{"compound": "cubic Y2O3", "space_group": "Ia-3", "system": "Al on Y's site next to a vacancy of O, charge -2, C1 symmetry, atom: the defect's Al, with 2 O as neighbours", "method": "r2SCAN", "on-site force constant (stiffest axis, with all other atoms held) [eV/Å²]": 17.4, "on-site force constant (middle axis, with all other atoms held) [eV/Å²]": 12.3, "on-site force constant (softest axis, with all other atoms held) [eV/Å²]": 7.29}
{"compound": "amorphous ternary oxide containing indium and gallium in a mole ratio of 1 to 5", "system": "O atom (bonded to 3 Ga; 2.90 Å from the defect) at interstitial H (charge -1; as H on metal; nearest metals Ga at 1.6 Å, In at 2.0 Å, In at 3.3 Å, Ga at 3.4 Å and Ga at 3.5 Å)", "method": "LAK on r2SCAN geometries", "remark": "such values missed their lab check; a learned potential made the glass; usually not the lowest form at this charge", "quadrupole coupling C_Q of ¹⁷O [MHz]": 6.19}
{"compound": "reaction Rh(EtCp)(chd)* → Rh(cyclo[C(CHCH3)CHCHCHCH])(chd)* + H* on Rh(211) precovered with 7.9 O per nm²", "system": "1.78 nm² cell, chd: 1,3-cyclohexadiene", "method": "RPBE//rev-vdW-DF2", "remark": "the layer rearranges into a higher form than its reference, and a lower one may exist", "energy of the transition state relative to the gas-phase reactant [eV]": 2.60}
{"compound": "low quartz (SiO2)", "system": "Ge-K pair (Ge_Si–K_i), charge 0, spin 1/2, about C1 symmetry, nucleus: Ge with 4 O at 1.83 to 1.90 Å, part of the defect and with the most spin", "method": "HSE06", "remark": "this charge is never the stable one", "quadrupole coupling eQVzz/h of ⁷³Ge [MHz]": -41.2, "field-gradient asymmetry η": 0.21, "net spin on the atom (in its Voronoi cell) [electrons]": 0.503, "net s spin on the atom (in its PAW sphere) [electrons]": 0.223, "net p spin on the atom (in its PAW sphere) [electrons]": 0.106, "net d spin on the atom (in its PAW sphere) [electrons]": 0.016}
{"compound": "β-Ga2O3(010), hydroxylated, terminal OH 5.8 nm⁻², bridging OH 5.8 nm⁻²", "system": "reaction OH* + AcOH → OAc* + H2O (surface group's replacement), 1.37 nm² supercell", "method": "r2SCAN+rVV10", "H-O distance at the transition state (a bond that the reaction forms) [Å]": 1.20, "Ga-O distance at the transition state (a bond that the reaction forms) [Å]": 2.04, "O-H distance at the transition state (a bond that the reaction breaks) [Å]": 1.21, "Ga-O distance at the transition state (a bond that the reaction breaks) [Å]": 1.98, "lower bound on the transition state's imaginary frequency [cm-1]": 110}
{"compound": "amorphous In-Zn oxide (In:Zn = 2:1)", "system": "O atom (of a hydroxyl; neighbours In at 2.14 Å (which has 5 O), In at 2.24 Å (6 O); H at 0.992 Å; 0.99 Å from the defect) at two interstitial H from a split H2 (charge 0; as one H on metal and a hydroxyl; the metals nearest to either H are Zn at 1.6 Å, Zn at 1.7 Å, In at 2.6 Å, Zn at 2.6 Å and In at 2.6 Å)", "method": "r2SCAN ΔSCF", "remark": "a learned potential made the glass", "core-level O 1s binding-energy shift (relative to its element's mean in the defect-free film) [eV]": 1.17}
{"compound": "the reactant complex of the gas-phase abstraction W((CH3)3CN)2(N(CH3)2)2 + OH → W((CH3)3CN)2(CH3NCH2)(N(CH3)2) + H2O", "system": "doublet", "method": "PBE0-D3(BJ)//ωB97X-D3(BJ)", "remark": "not checked against measurements", "enthalpy at 298 K relative to the separated reactants [kJ/mol]": -162.7}
{"compound": "gaseous BMeF2", "system": "name: difluoro(methyl)borane", "method": "G0W0@ωB97X-D3(BJ)//ωB97X-D3(BJ)", "binding energy of occupied level 1 (counted from the highest, with levels of like energy grouped) [eV]": 13.4, "binding energy of occupied level 2 (counted from the highest, with levels of like energy grouped) [eV]": 14.7, "binding energy of occupied level 3 (counted from the highest, with levels of like energy grouped) [eV]": 14.8, "binding energy of occupied level 4 (counted from the highest, with levels of like energy grouped) [eV]": 15.7, "binding energy of occupied level 5 (counted from the highest, with levels of like energy grouped) [eV]": 15.9, "binding energy of occupied level 6 (counted from the highest, with levels of like energy grouped) [eV]": 17.4}
{"compound": "interstitial O at the coincidence interface of C54 TiSi2(001) with Ta-terminated WC-type TaN(0001)", "system": "1.38 nm² per solute atom, 7:19 coincidence of surface unit cells, 4.2° in-plane rotation, strain in TaN of -1.2% and -1.8%, a-axis shortest and c-axis longest", "method": "RPBE", "remark": "the same calculation in r2SCAN missed its lab check; an idealized interface, with no sites tried inside the TaN; may depend strongly on the coverage; the conductor would break within itself first", "Rice-Wang change in the work of separation per solute atom (negative if embrittling) (solute on the TiSi2 fracture surface) [eV]": -0.78}
{"compound": "indium gallium zinc oxide (InGaZnO4)", "space_group": "P2/m", "system": "Hf-F pair (Hf_In–F_i), ordered-cation cell, In site, coordination number 6 (O), d_avg = 2.19 Å, M = 1 μB (q = +1), M = 0 μB (q = 0), metastable at q = +1", "method": "HISS", "remark": "such values missed their lab check", "relaxation energy (charge +1, from the geometry of charge 0) [eV]": 1.32, "relaxation energy (charge 0, from the geometry of charge +1) [eV]": 2.44}
{"compound": "reaction Ru(Me-amd)2(CO)2* → Ru(Me-amd)2(CO)* + CO* on Ru(0001) precovered with 15.7 Zn per nm²", "system": "1.59 nm² cell, Me-amd: N,N'-dimethylacetamidinate", "method": "harmonic transition-state theory on optB88-vdW//rev-vdW-DF2", "remark": "the same calculation in rev-vdW-DF2 missed its lab check on clean surfaces' barriers; may be too fast, as any rise to the separated fragments isn't counted", "log10 of the forward rate constant in s⁻¹ (200 °C)": -2.5, "log10 of the forward rate constant in s⁻¹ (300 °C)": -0.3, "log10 of the forward rate constant in s⁻¹ (400 °C)": 1.2, "log10 of the reaction probability per collision from the gas (300 °C)": -12.6}
{"compound": "a Ga dangling bond (backed by two As and one O) near the interface of Al2O3 on cation-terminated In0.5Ga0.5As(001)", "system": "0.5 Å into the In0.5Ga0.5As from interface 1, the upper cation-terminated (001) face of In0.5Ga0.5As against Al2O3, total charge 0, reaction: Ga-H + H2O → Ga-OH + H2", "method": "r2SCAN+rVV10", "remark": "one path at one site in one model; not checked against measurements", "forward barrier [eV]": 1.18}
{"compound": "HfO2/SiO2 on Si(001)", "system": "added F atom (bonded to 1 Si at 1.60 Å; 0.8 Å into the amorphous SiO2 from the Si/SiO2 interface at the channel's lower face) at a Si dangling bond (backed by two Si and one O) with added F (charge 0; 0.1 Å into the amorphous SiO2 from the Si/SiO2 interface at the channel's lower face) in a stack", "method": "HSE06", "remark": "one small model of the interface", "intrinsic-atomic-orbital (IAO) charge of F (ground state) [e]": -0.54}
{"compound": "CH adsorbed on Co/Si-terminated CoSi(100) precovered with 15.4 Si per nm²", "system": "1.17 nm² cell", "method": "rev-vdW-DF2", "remark": "this method missed its lab check on clean surfaces", "formation energy (against CH4(g) and H2(g)) [eV]": 0.40, "change in adsorption energy from the clean surface (positive if weaker) [eV]": -0.86}
{"compound": "wurtzite AlN", "space_group": "P63mc", "system": "Sc-H pair (Sc_Al–H_i), charge 0, spin 1/2, about Cs symmetry, nucleus: N with 3 Al at 1.87 to 1.88 Å, 1 Sc at 2.11 Å and 1 H at 2.15 Å, 2.15 Å from the atom with the most spin", "method": "r2SCAN on HSE06 geometries", "remark": "this charge is never the stable one; in a test radical the isotropic part was over 25% off the all-electron value", "isotropic ¹⁴N hyperfine coupling a [MHz]": 11.9, "axial ¹⁴N hyperfine coupling b (A∥ = a + 2b) [MHz]": 3.82}
{"compound": "amorphous ternary oxide containing gallium and zinc in a mole ratio of 1 to 5", "system": "O atom (bonded to 4 Zn; 2.63 Å from the defect) at an O vacancy holding one H (charge -1; as H on metal; the missing O was bonded to 4 Zn; nearest metals Zn at 1.6 Å, Zn at 1.8 Å, Zn at 2.1 Å, Zn at 2.3 Å and Zn at 3.1 Å)", "method": "LAK on r2SCAN geometries", "remark": "such values missed their lab check; a learned potential made the glass; it may ionize in a larger cell; metals trap two of the electrons, and in HSE06 such forms are almost never as stable as charge +1", "quadrupole coupling C_Q of ¹⁷O [MHz]": 2.44}